Crystal & Symmetry & Case & Method & Theoretical band-gap energy [eV] & lab value \\
\hline
Ca2LaTaO6 & P21/c & - & PBEsol & 3.93 & - \\
Al5PSb4 & I-4 & +1.2% biaxial strain in the (001) plane & DD-PBE0 & 1.55 & - \\
sphalerite-type CdSe & - & - & DD-r²SCANH & 1.54 & band gap = 1.71 eV (zinc blende) \\
Al2PAs & Pmn21 & - & HISS & 2.37 & - \\
LiTlZrF6 & P312 & (0001) plane strained biaxially by +1.5% & PBEsol0 & 7.61 & - \\
Ti4NiCu & P4/mmm & - & HISS & 0.00 & - \\
RbBe4As3 & P4/mmm & keeping the KBe4As3 lattice & PBEsol0 & 1.71 & - \\
CsNbO3 & P4mm & - & CAM-B3LYP & 6.19 & - \\